Compound & Space group & Method & Formation energy from the elements [eV atom⁻¹] \\
\hline
LiMgGaAlPbBi & Pm, No. 6 & r2SCAN & -0.16 \\
ordered Sn0.5Si0.5O2 & Pbcn, No. 60 & r2SCAN & -2.39 \\